r2SCAN gives MgHfCoGa in F-43m (on the lattice of MgHfRhGa) a magnetic moment of 0.34 μ_B/atom.

HSE06 predicts that MnPd2PtO6 in #65 (biaxial ε_∥ = +1.5%, (001) plane) has a magnetic moment of 0.50 μ_B/atom.

vdW-DF-C09 predicts that FeNiP in #189 (+1.8% shear deformation between [11-20] and [0001]) has a magnetic moment of 0.42 μ_B/atom.

LDA predicts that Ir2Ni in #164 (-2% uniaxial deformation along [11-20]) has a magnetic moment of 0.00 μ_B/atom.

PBEsol predicts that CoAg5 in #65 (in the PtAg5 lattice) has a magnetic moment of 0.27 μ_B/atom.

HSE12s gives EuB2 in #139 (remark: not the ground state) a magnetic moment of 2.32 μ_B/atom.

PBEsol+SOC gives Mn3PtP in #115 a magnetic moment of 0.00 μ_B/atom.

PBEsol predicts that Fe2Al in #140 has a magnetic moment of 1.38 μ_B/atom.